First-principles data

## In3 N6 Sc2 Y1 (P-3m1)
GGA-PBEsol results
calculated E_gap: 0.65 eV